DFT results

PBEsol gives AlN in the flat-layer P6_3/mmc-type hexagonal structure (planarity imposed), 25% of cation sites occupied by Yb (relaxed lattice parameters and positions (zero stress), one Al36Yb12N48 SQS, no configurational averaging) (remark: not checked against measurements) a lattice constant a of 3.449 Å and a lattice constant c of 4.393 Å.
PBEsol gives (Na, Sc)-codoped w-ZnO with Na on 4.17% and Sc on 4.17% of cation sites (relaxed lattice parameters and positions (zero stress), one Zn44Na2Sc2O48 SQS, no configurational averaging) (remark: not checked against measurements) a lattice constant a of 3.254 Å and a lattice constant c of 5.219 Å.